Task: estimate the LDA result for tetragonal AlRu<sub>2</sub>Ta (space group #123).
Answer: density of states within about 0.2 eV of the Fermi level 0.235 states/eV per atom and mean Fermi velocity 4.839 10⁵ m/s